a free-standing (0001) film of 8 cation layers cut from α (corundum, R-3c) Al2O3, indexed on a 4.8 × 4.8 × 13.0 Å cell, with 2 H2O taken up on each face per 20 Å² cell by PBEsol on r2SCAN+rVV10 geometries (remark: not checked against measurements) -> energy relative to the bulk α (corundum, R-3c) phase and free H2O at 0 K -53.9 meV per cation